First-principles data

non-crystalline In-Zn oxide of metal composition In:Zn = 5:1, O atom (bonded to 3 In at 2.03 to 2.14 Å), defect-free, quenched sample 2 by HSE06 on r2SCAN geometries (remark: such values missed their lab check; a learned potential made the glass) → ¹⁷O C_Q 5.53 MHz
In-Ga-Zn oxide (amorphous, 1:3:6 metal atomic ratio), Zn atom (bonded to 5 O at 1.98 to 2.47 Å), defect-free, quenched sample 4 by HSE06 on r2SCAN geometries (remark: such values missed their lab check; a learned potential made the glass) → ⁶⁷Zn quadrupolar coupling constant C_Q -14.0 MHz
cluster of 6 Pt atoms on Ag(111), lowest form found, unreacted with the surface by r2SCAN+rVV10 (remark: this method missed its lab check; a larger cell may hold a lower, longer shape; rests on an intact structure that is metastable against reacting with the surface) → adatom detachment energy (one atom, final state an isolated adatom) 1.74 eV
a single Cu adatom on bare wurtzite ZnO(10-10) by transition-state theory on HSE06//r2SCAN+rVV10 with r2SCAN+rVV10's prefactor (remark: the same calculation in r2SCAN+rVV10 missed its lab check on barriers) → per-path rate constant for hopping in the lowest-barrier direction at 25 °C 300000 s⁻¹, per-path rate constant for hopping in the lowest-barrier direction at 100 °C 8e+06 s⁻¹, per-path rate constant for hopping in the lowest-barrier direction at 250 °C 3.3e+08 s⁻¹, per-path rate constant for hopping in the lowest-barrier direction at 400 °C 2.6e+09 s⁻¹
ferroelectric orthorhombic HfO2, Cr diffusing interstitially, path: the lowest for long-range travel along one line, charge +3 by r2SCAN meta-GGA (remark: not checked against measurements) → Em 3.34 eV, migration volume ΔVm = ∂Em/∂P -4.1 Å^3
gaseous CoF(CO)2⁻, doublet, anion of: dicarbonylfluorocobalt by ωB97X-D3(BJ) → Hirshfeld charge q(Co) -0.07 e, Hirshfeld charge q(F) -0.43 e, stockholder (Hirshfeld) charge on each carbon monoxide ligand -0.25 e, spin population (Hirshfeld) of the cobalt atom 1.30, spin population (Hirshfeld) of the fluorine atom 0.08, spin population per CO ligand (Hirshfeld) -0.19
gaseous SnH(CF3), name: hydrido(trifluoromethyl)tin by r2SCAN-D4//ωB97X-D3(BJ) (remark: not checked against measurements) → vertical ionization energy 9.25 eV, adiabatic ionisation potential (AIP) 8.78 eV, vertical electron affinity EA_v 1.75 eV, adiabatic electron affinity 1.87 eV, vertical electron detachment energy of the anion 1.90 eV
Ta in place of one Cu atom 1.0 Å below the Al-terminated θ-CuAl2(001) surface by BEEF-vdW on rescaled rev-vdW-DF2 geometries (remark: the same calculation in rev-vdW-DF2 missed its lab check on pure metals) → E_f(Ta_Cu) with respect to solid Ta and Cu 1.10 eV
aqueous ligand exchange [ScF(H2O)5]²⁺ + F⁻ → [ScF2(H2O)4]⁺ + H2O by ωB97M-V/SMD//B3LYP-D4 with 12 explicit outer waters plus a DLPNO-CCSD(T) correction found without them (remark: the same calculation in ωB97M-V/SMD missed its lab check; the method's mean absolute error on like measurements is 2.3 log units) → log10 of the stability constant at 25 °C 10.4
SiH3(NiPr2) on mixed F/NH-terminated β-Si3N4(0001), 6.0 F and 6.0 NH per nm², coverage 0.67 per nm², intact by HSE06-D3//r2SCAN+rVV10 (remark: not checked against measurements) → Ead (negative values indicate attraction to the surface) -0.63 eV
bare Ru(0001) surface, surface Ru atom (bonded to 9 Ru, and to O of the adsorbate; level with the adsorbate-free surface's top heavy atom) beside intact adsorbed SiMe3(OH), coverage 0.99 per nm² by RPBE ΔSCF on r2SCAN+rVV10 geometries (remark: its lab check passed, but had no case like this) → binding energy Eb of the ruthenium 3d5/2 level with respect to the Fermi energy after calibration to one experimental line 279.82 eV, ΔEB(Ru 3d5/2) relative to the substrate line -0.17 eV
Al(CH3)2Cl2 adsorbed on an aluminum-terminated γ-TiAl(110) slab by rev-vdW-DF2 (remark: some starts fell apart, so it may be short-lived) → shortest Cl–Al bond length between adsorbate and surface 2.41 Å, length of the longest Al-C bond within the adsorbed species 1.96 Å, d(Al–Cl) in the adsorbate 2.32 Å
a Ge dangling bond (backed by two Ge and one Si) near the interface of SiO2 on relaxed Si0.25Ge0.75(001), 0.5 Å into the Si0.25Ge0.75 from interface 2, total charge 0, reaction: Ge• + H2O → Ge-OH + H by RPBE + transition-state theory with a kT/h prefactor (remark: one path at one site in one model; the released atom ends up bonded, not free; not checked against measurements) → log₁₀ of the forward reaction rate (s⁻¹) including zero-point energy at 125 °C -1.0, log₁₀ of the forward reaction rate (s⁻¹) including zero-point energy at 400 °C 4.9, log10 of the reverse-reaction rate per second with zero-point vibrational energy correction, 125 °C 6.3, log10 of the reverse-reaction rate per second with zero-point vibrational energy correction, 400 °C 9.2
an isolated pair of neutral Nb and W atoms, lowest electronic state found, classical scattering by the repulsive part of the potential, Nb striking W at rest, by laboratory energy by scalar-relativistic r2SCAN (remark: not checked against measurements) → nuclear stopping cross-section εn at an incident energy of 151 eV 312 eV Å², nuclear stopping cross-section εn at an incident energy of 452 eV 641 eV Å², nuclear stopping cross-section εn at an incident energy of 1505 eV 1270 eV Å², nuclear stopping cross-section εn at an incident energy of 4516 eV 2130 eV Å²
vacancy of Pd in free-standing monolayer PdS2 (pentagonal) by HSE06 hybrid DFT → most stable charge state for EF at midgap 0.00 e, most positive thermodynamically stable charge 0.00 e, stable charge state, min. -1 e
Ge(100)-2×1 with both atoms of every dimer capped by a single H, reaction Ge-H* + SiCl4 → Ge-SiCl3* + HCl (ligand exchange on a hydrogen-ended surface), 1.28 nm² cell by transition-state theory on r2SCAN+rVV10 (remark: not checked against measurements) → log rate (base 10, s⁻¹ per free site) with the gas at 1 Torr as the initial state, at 100 °C -17.8, log rate (base 10, s⁻¹ per free site) with the gas at 1 Torr as the initial state, at 200 °C -13.5, log rate (base 10, s⁻¹ per free site) with the gas at 1 Torr as the initial state, at 300 °C -10.7, log rate (base 10, s⁻¹ per free site) with the gas at 1 Torr as the initial state, at 400 °C -8.7, log₁₀ of the first-order rate constant for reaction from the adsorbed state, in s⁻¹, at 100 °C -10.6, log₁₀ of the first-order rate constant for reaction from the adsorbed state, in s⁻¹, at 200 °C -5.6
the aqueous reaction H2O2 + Ge(OH)3(SnH3) → H2O + Ge(OH)3(OSnH3), undissociated molecules at 1 mol/L in pure water, no explicit solvent by PBE0-D3(BJ)/SMD//B3LYP-D4 (remark: checked against only a few measurements) → free energy of reaction ΔGr (T = 25 °C) -337.8 kJ/mol
pair of neutral Rb and Os atoms in vacuum, lowest electronic state found, head-on collision, by centre-of-mass energy by scalar-relativistic LDA (remark: not checked against measurements; lacks spin-orbit coupling, which matters here) → distance of closest approach at 1 eV 1.960 Å, distance of closest approach at 3 eV 1.834 Å, distance of closest approach at 10 eV 1.645 Å, distance of closest approach at 30 eV 1.433 Å, distance of closest approach at 100 eV 1.173 Å
excess Ga atom dissolved in fluorosilicate glass (SiOF) at 7% F, charge +1, mean over cells by DD-PBE0 on r2SCAN geometries (remark: not checked against measurements; the glass is a bond-switching model; a lower path may be missing) → Em for migration 10 Å away from the lowest-energy site 0.91 eV
gaseous BMe(OiPr)⁻, singlet, anion of: isopropoxo(methyl)boron by ωB97X-D3(BJ) → Hirshfeld charge q(B) -0.36 e, q_Hirshfeld(CH₃) -0.29 e, net charge on the O-i-Pr group from Hirshfeld population analysis -0.35 e
c-Si, monovacancy complexed with O in an interstitial position, in its lowest form at each charge by r2SCAN meta-GGA → lowest principal value of the force dipole tensor at defect charge q = +1, Fermi level at the top of the valence band (positive when it dilates the crystal) -11.2 eV, intermediate principal component of the defect elastic dipole in charge state +1, Fermi energy at the valence-band maximum, positive for a defect that expands the host -0.8 eV, elastic dipole tensor, max. principal value (q = +1, EF at VBM, > 0 for expansion) 3.2 eV
an interstitial O2 molecule in amorphous In-Ga oxide (In:Ga = 1:2), at a site beside a void where it rests at charge 0 as a triplet O2 molecule, with O bonded to no metal, and O bonded to no metal, Fermi level at the conduction band minimum, against O2 gas by DD-PBE0 (remark: a learned potential made the glass; not checked against measurements, and a related check on crystals missed; without dispersion; one site in one model) → E_f (q = 0) 1.17 eV, E_f (q = -1) 0.23 eV
*CH2CH → *CH2C + *H on the Al/Ir-terminated IrAl(110) facet by harmonic transition-state theory on optB88-vdW//rev-vdW-DF2 (remark: the same calculation in rev-vdW-DF2 missed its lab check on barriers) → log10 kf(200 °C) in s⁻¹ 8.6, log10 kf(300 °C) in s⁻¹ 9.4, log10 kf(400 °C) in s⁻¹ 10.0, log10 of the reverse reaction rate per site in s⁻¹ at unit coverages and 300 °C 7.4
Mn impurity at a coherent Rh(111)–Ru(0001) interface, one solute atom per 0.75 nm², matched at 1:1 surface cells, rotated by 0°, Ru strained by -0.6% and -0.6% by r2SCAN meta-GGA (remark: this method missed its lab check; an idealized interface, with no sites tried inside the Ru; the host has moments that may be an artifact; the conductor would break within itself first) → change in ideal work of separation per segregant atom, Rice-Wang thermodynamic model, segregant on the Rh fracture surface (negative if embrittling) -0.30 eV, areal change in interface separation energy caused by the solute, solute left on the Rh surface -0.06 J m⁻²
In3AlAs4 (P-43m), interstitial Na, an ordered alloy by HSE06 hybrid DFT (remark: a lower state may be missing; this method missed its lab check) → highest stable defect charge state 1 e, lowest charge state that is stable 0.00 e
unimolecular decomposition of CHF2OCH3(g) to CHF2OCH2(g) and H(g), parent molecule: difluoromethyl methyl ether by r2SCAN-D4//ωB97X-D3(BJ) (remark: not checked against measurements) → BDE(0 K) 4.03 eV
wz-Al0.67Sc0.33N with a cation-site Ga concentration of 16.7%, (0001) film at -3% biaxial strain, one quasi-random Al24Sc16Ga8N48 cell, uniform polarization reversal through the layered hexagonal structure by r2SCAN meta-GGA (remark: the same calculation in r2SCAN+rVV10 missed its lab check; real films switch at far lower fields) → forward-switching intrinsic Ec, from the steepest gradient of the energy–polarization path 37.7 MV/cm, backward intrinsic coercive field (maximum-slope estimate from the switching path) 38.7 MV/cm
MgCl2(10-14) slab, reaction Mg* + Cl* + CH4(g) → Mg(CH3)* + HCl(g) at a top Mg atom (originally bonded to 5 Cl), 1.56 nm² cell by ωB97M-V//r2SCAN+rVV10 (remark: not checked against measurements) → reaction energy ΔE for taking up the ligand 2.79 eV
gas-phase ion-pair formation e⁻ + BCl3(NMe3) → BCl3⁻ + NMe3⁺ + e⁻ by B2GP-PLYP-D3(BJ)//ωB97X-D3(BJ) (remark: not checked against measurements) → thermodynamic energy threshold E_thr at 0 K 8.57 eV
amorphous InGaZnO4 (cooled at 3 K/ps), O atom (neighbours Zn at 1.97 Å (which has 4 O), Zn at 1.98 Å (4 O), In at 2.22 Å (6 O), In at 2.35 Å (5 O); 2.48 Å from the defect) at an O vacancy holding one H (charge +1; as H on metal; the missing O was bonded to 2 In and 1 Zn; nearest metals Zn at 2.1 Å, In at 2.1 Å, In at 2.1 Å, Ga at 3.0 Å and Zn at 3.5 Å) by r2SCAN ΔSCF (remark: not checked against measurements; a learned potential made the glass; without the cell's charged background, about 0.2 eV higher per unit of positive charge) → EB(O 1s) − ⟨EB(O 1s, defect-free film)⟩ 0.00 eV
gaseous BBr2BBr by ωB97M-V//ωB97X-D3(BJ) (remark: not checked against measurements) → adiabatic ionisation potential (AIP) 7.44 eV
a shorted capacitor of tetragonal (P4mm) PbTiO3 (001) between Pd(001) electrodes, 16 cation planes thick, ending in TiO2 below and PbO above, fcc Pd strained to fit the film, abrupt single-domain model, polarized toward the top interface, at the interface that the polarization points toward by r2SCAN+rVV10 (remark: not checked against measurements) → d(outermost film cations–first electrode plane) 2.49 Å, rumpling of the electrode's first atomic plane 0.20 Å, areal charge density σ of the nearer electrode half from Bader analysis -1.62 e/nm², ⟨q_Bader⟩ of the film's outermost O atoms -1.16 e, greatest out-of-plane protrusion of the film's O atoms past its interfacial cation layer -0.43 Å